DFT results

- TiZrSiGe [Pmmm, #47]: SCAN (remark: doubtful: it includes the strain energy of another functional's geometry) E_form -0.56 eV per atom
- diantimony tritelluride (Sb2Te3), sheet: DFT-PBEsol calculated minimum vertical band gap 0.838 eV